Simulation summary

HSEsol run on Cr4O4Br3Cl, sheet (remark: doubtful) finished: conduction band minimum below the vacuum level = 3.98 eV
DFT-LDA run on NaGeI3 (#11), two-dimensional (2D) nanosheet, 1L finished: conduction band minimum below the vacuum level = 3.47 eV
DFT (r2SCAN) run on BeF2 (P6222), (10-11) surface, 10.0 Å film finished: conduction band minimum below the vacuum level = 2.29 eV
DFT (PBE) run on FeSbS(010) surface (#14), 11.7 Å thick film (remark: doubtful) finished: conduction band minimum below the vacuum level = 4.61 eV